Task: estimate the PBE result for AgCl2Cu (space group P3m1) (at 6 GPa).
Answer: average volume per atom 19.9 Å³ per atom

Q: What does rVV10 give for BN2Sb (space group C2/m) (+2.4% biaxial strain in the (100) plane, other dimensions held)?
A: The calculated smallest direct gap is 0.852 eV.

Q: What does PBE give for AlLi6Sn5 (space group P3m1)?
A: The N(E) within ~0.4 eV of EF is 0.349 states/eV per atom.

Q: What does GFN1-xTB (tight binding) give for Ga5P3As2 (space group R3m)?
A: The isotropic shear modulus μ (Hill approximation) is 35.49 GPa, the E_Hill is 89.82 GPa, the elastic stiffness c11 is 116.7 GPa, the elastic stiffness c12 is 41.51 GPa, the elastic stiffness c13 is 33.51 GPa and the elastic stiffness c33 is 124.1 GPa.

Q: What does PBE+D4 give for ZnCdSeTe (space group Pmm2)?
A: The average volume per atom is 28.7 Å³ per atom.

Task: estimate the PBE result for C2SiZr (space group R3m) (remark: without LO-TO splitting).
Answer: top zone-centre optical mode 748 cm-1

Task: estimate the PBE+D3(BJ) result for MoS2Se2Ta (space group P3m1).
Answer: formation energy -0.90 eV/atom

Q: What does rev-vdW-DF2 give for NiPt3Te4 (space group R3m) (-3.6% uniaxial strain along [11-20])?
A: The average volume per atom is 22.2 Å³ per atom.

Task: estimate the PBEsol result for MnFe2Pd2Ni7 (space group P4mm).
Answer: average volume per atom 11.5 Å³ per atom

Q: What does MACE-MPA-0 (machine-learned potential) give for Co3PtGeSi3 (space group Pm)?
A: The average volume per atom is 13.0 Å³ per atom.

Task: estimate the PBE result for F4MgPd (space group Cmmm) (-1% biaxial strain in the (010) plane).
Answer: average volume per atom 12.8 Å³ per atom

Task: estimate the CHGNet 0.3.0 (machine-learned potential) result for a nanosheet of PtSe2 (platinum diselenide).
Answer: average two-dimensional elastic modulus E2D 35.15 N/m